Calculated properties

hydroxylated bixbyite In₂O₃(111) substrate with 3.4 × 10¹⁴ bridging OH groups/cm², surface In atom (bonded to 5 O, and to F of the adsorbate; 1.4 Å below the adsorbate-free surface's top heavy atom; one of 2 alike) beside reacted MoF6 (split into F5MoO (with O from the slab, on In) and F (on In)), θ = 0.56 nm⁻² | PBEsol ΔSCF on r2SCAN+rVV10 geometries (remark: its lab check passed, but had no case like this; its calibration, in a metal, may not carry over; other products may be lower) | In 3d5/2 binding energy (referenced to the vacuum level of the adsorbate-free surface, calibrated to one measured line) 448.67 eV
amorphous InGaZnO4 with 6.9 OH per nm², In atom (in ClHInO; bonded to O and Cl, and to 3 O of the surface) of the adsorbed product of the step O-InCl2* + H2O → O-InCl(OH)* + HCl (earlier: InCl3 monomer binds at O-H and loses Cl as HCl), coverage 0.86 per nm² | HSE06 ΔSCF on r2SCAN+rVV10 geometries (remark: its lab check passed, but had no case like this; one small patch, and a learned potential made the glass; the surface is metastable, as it has a lower form; its calibration, in a metal, may not carry over; the product may have lower forms) | In 3d5/2 binding energy (referenced to the vacuum level of the adsorbate-free surface, calibrated to one measured line) 449.99 eV